Task: estimate the r²SCAN result for CdCrF6 (R-3).
Answer: lowest zone-centre optic mode frequency (negative when imaginary) 116.0 cm-1